First-principles data

Q: What does HSE12 give for TiCoAl(100) (Cmcm) (7.7 Å thin film)?
A: The D(E) averaged from about 0.2 eV below to about 0.2 eV above EF is 0.174 states/eV per atom.

Task: estimate the DFT-PBEsol result for the (010) surface of Zr2ZnSi (Amm2) (9.5 Å film).
Answer: work function φ 3.8 eV

Q: What does DFT-PBEsol give for Ni_Pt (next to 1 Mn and 11 Pt) in MnPt8 (I4/mmm) (site fraction 1/24)?
A: The substitutional energy is 0.1 eV.

Q: What does rVV10 give for CdHg2S3 (C2)?
A: The theoretical largest spacing between adjacent energy levels near the Fermi level is 1.066 eV and the theoretical energy of the lowest unoccupied state relative to the highest occupied state is 1.066 eV.

Task: estimate the DFT-r2SCAN result for Th2Al2C3 (Pnnm).
Answer: D(E) averaged from about 0.4 eV below to about 0.4 eV above EF 0.133 states/eV per atom

Task: estimate the CAM-B3LYP result for SrZrGeO5 (C2/c).
Answer: theoretical largest spacing between adjacent energy levels near the Fermi level 8.670 eV and theoretical energy of the lowest unoccupied state relative to the highest occupied state 8.670 eV

Task: estimate the vdW-DF3-opt1 result for SrPdAuAs2(100) (P4/nmm) (8.9 Å thin film).
Answer: D(E) averaged from about 0.2 eV below to about 0.2 eV above EF 0.413 states/eV per atom

Task: estimate the DFT-PBEsol result for V substituting for Mo in MoNiP (Pnma) (1 in 8).
Answer: substitutional energy -0.6 eV

Q: What does HISS+SOC give for ScTaCo2Bi2(100) (Pmn2_1) (4.3 Å thin film)?
A: The ionization potential is 4.3 eV.

Task: estimate the DFT-PBEsol result for Sr3Au2Pb4 (C2/m).
Answer: formation enthalpy -0.5 eV per atom

Task: estimate the DFT-PBEsol result for Ba2TiSnO6 (Fm-3m).
Answer: θD from the mean sound velocity 547.3 K

Q: What does DFT-HSE06 give for Ba2HgPSb (P-1)?
A: The theoretical largest spacing between adjacent energy levels near the Fermi level is 0.771 eV and the theoretical energy of the lowest unoccupied state relative to the highest occupied state is 0.771 eV.

Q: What does AK13 give for Li3Al2GaO6 (C2/m)?
A: The me* is 0.69 m_e.

Q: What does DFT-HSE06 give for RhAuCuZn (F-43m)?
A: The theoretical band gap is 0.0 eV.

Q: What does r2SCAN+rVV10 give for Zr2Pt2GaBi (I-42d)?
A: The formation enthalpy is -1.0 eV per atom.

Q: What does DFT-HSE06 give for Ca4Co3NiO4 (Fmmm)?
A: The magnetic moment is 0.2 μ_B/atom.